Calculated properties

DFT-HSE06 gives a complex of aluminum incorporated on the silicon sublattice and titanium incorporated on the hafnium sublattice in HfSiO4 [I41/amd, tetragonal] (charge +2, spin 3/2, about C1 symmetry, nucleus: Si with 4 O at 1.60 to 1.66 Å, 3.52 Å from the atom with the most spin) a net spin within the atom's Voronoi cell of -0.009 electrons, a Ns↑ − Ns↓ in the atom's PAW sphere of -0.004 electrons, a net p-electron spin within the atom's projector augmented-wave sphere of -0.010 electrons and an integrated d spin density inside the atomic PAW sphere of 0.002 electrons. DFT-HSE06 gives a complex of zirconium incorporated on the hafnium sublattice and zirconium incorporated on the hafnium sublattice in monoclinic HfO2 [P21/c, monoclinic] (charge -1, spin 1/2, about C1 symmetry, nucleus: Zr with 7 O at 2.09 to 2.30 Å, part of the defect and with the most spin) a net spin within the atom's Voronoi cell of 0.319 electrons, a Ns↑ − Ns↓ in the atom's PAW sphere of 0.027 electrons, an integrated d spin density inside the atomic PAW sphere of 0.237 electrons and a f-electron spin density integrated over the atomic PAW sphere of 0.001 electrons. PBEsol on HSE06 geometries gives a complex of chlorine incorporated on the carbon sublattice and vanadium incorporated on the silicon sublattice in 4H-SiC [P63mc, hexagonal] (4H polytype, charge +1, spin 3/2, on the quasi-cubic site of C and the quasi-cubic site of Si, about Cs symmetry, nucleus: V with 4 C at 1.98 to 2.43 Å and 1 Cl at 2.35 Å, part of the defect and with the most spin) a net spin within the atom's Voronoi cell of 1.600 electrons. DD-PBE0 on HSE06 geometries gives a complex of lithium incorporated on the zinc sublattice and a fluorine interstitial in indium gallium zinc oxide InGaZnO4 [P2/m, monoclinic] (Ga and Zn ordered in rows, charge -1, spin 1/2, about C1 symmetry, nucleus: In with 6 O at 2.14 to 2.23 Å, 5.04 Å from the atom with the most spin) a net spin within the atom's Voronoi cell of 0.000 electrons. r2SCAN on HSE06 geometries predicts that Al on Zr's site next to Si on Zr's site in monoclinic ZrO2 [P21/c] (charge 0, spin 1/2, about C1 symmetry, nucleus: Si with 4 O at 1.64 to 1.66 Å, part of the defect, 2.89 Å from the atom with the most spin) (remark: a lower, rearranged state exists) has a net spin within the atom's Voronoi cell of -0.005 electrons. PBEsol on HSE06 geometries gives Be on In's site in bixbyite In2O3 [Ia-3] (charge +1, spin 1, on the In site with 6 O at a mean 2.19 Å, about C1 symmetry, nucleus: In with 6 O at 2.14 to 2.32 Å, 2.14 Å from the atom with the most spin) (remark: a lower, rearranged state exists) a net spin within the atom's Voronoi cell of -0.008 electrons. PBEsol on HSE06 geometries gives interstitial W in zinc-blende SiGe [F-43m] (an ordered alloy, charge +1, spin 1/2, about C3v symmetry, nucleus: Si with 4 Ge at 2.40 to 2.51 Å and 1 W at 2.44 Å, 2.44 Å from the atom with the most spin, mean of 3 alike) (remark: sensitive to the k-mesh) a net spin within the atom's Voronoi cell of 0.015 electrons. DFT-HSE06 predicts that a complex of gallium incorporated on the tin sublattice and indium incorporated on the tin sublattice in tetragonal rutile SnO2 (charge -1, spin 1/2, about Cs symmetry, nucleus: Sn with 6 O at 2.04 to 2.07 Å, 4.78 Å from the atom with the most spin) has a net spin within the atom's Voronoi cell of 0.000 electrons. PBEsol on HSE06 geometries predicts that S on O's site next to interstitial Na in α-quartz SiO2 [P3221] (charge 0, spin 1/2, about C1 symmetry, nucleus: Si with 3 O at 1.69 to 1.73 Å and 1 S at 2.24 Å, with the most spin) has a net spin within the atom's Voronoi cell of 0.568 electrons. PBEsol on HSE06 geometries predicts that chromium incorporated on the gallium sublattice in gallium phosphide GaP (charge 0, spin 3/2, about C3v symmetry, nucleus: Ga with 4 P at 2.35 to 2.36 Å, 3.96 Å from the atom with the most spin, mean of 3 alike) has a net spin within the atom's Voronoi cell of 0.025 electrons. DD-PBE0 on HSE06 geometries gives a complex of substitutional platinum and substitutional sulfur in Si (charge +1, spin 1/2, about C1 symmetry, nucleus: Si with 3 Si at 2.34 to 2.37 Å and 1 Pt at 2.35 Å, 2.35 Å from the atom with the most spin) a net spin within the atom's Voronoi cell of 0.178 electrons. PBEsol on HSE06 geometries gives an oxygen divacancy in zircon-type ZrSiO4 (charge +1, spin 1/2, about C2v symmetry, nucleus: Si with 4 O at 1.63 to 1.65 Å, 5.47 Å from the atom with the most spin, mean of 2 alike) a net spin within the atom's Voronoi cell of 0.003 electrons. DD-PBE0 on HSE06 geometries gives substitutional niobium in Ge (at the measured lattice, charge -1, spin 1, about Td symmetry, nucleus: Ge with 4 Ge at 2.44 to 2.45 Å, 4.04 Å from the atom with the most spin, mean of 12 alike) a net spin within the atom's Voronoi cell of 0.014 electrons. DFT-HSE06 gives a complex of manganese incorporated on the gallium sublattice and a fluorine interstitial in gallium nitride GaN (charge +1, spin 1, about Cs symmetry, nucleus: F with 1 Mn at 1.85 Å and 2 Ga at 2.03 Å, part of the defect, 1.85 Å from the atom with the most spin) (remark: may be spin-contaminated) a net spin within the atom's Voronoi cell of -0.007 electrons and a net p-electron spin within the atom's projector augmented-wave sphere of -0.022 electrons. DD-PBE0 on HSE06 geometries gives a complex of oxygen incorporated on the phosphorus sublattice and a hydrogen interstitial in indium phosphide InP (charge +1, spin 1/2, about C3v symmetry, nucleus: P with 4 In at 2.55 to 2.56 Å, 8.11 Å from the atom with the most spin, mean of 3 alike) (remark: this charge is never the stable one) a net spin within the atom's Voronoi cell of 0.015 electrons. DD-PBE0 on HSE06 geometries gives a complex of silicon incorporated on the hafnium sublattice and tungsten incorporated on the hafnium sublattice in hafnium zirconium oxide HfZrO4 [Pc, monoclinic] (polar orthorhombic phase, Hf and Zr in alternate (001) planes, charge +1, spin 1/2, about C1 symmetry, nucleus: Zr with 7 O at 2.05 to 2.26 Å, 3.38 Å from the atom with the most spin) a net spin within the atom's Voronoi cell of 0.005 electrons.